In2 Ni1 Pd1 (space group #225), neutral nickel vacancy defect, supercell of 32 atoms by r²SCAN => near-Fermi-level density of states (DOS, window half-width ≈ 0.4 eV) 0.408 states/eV per atom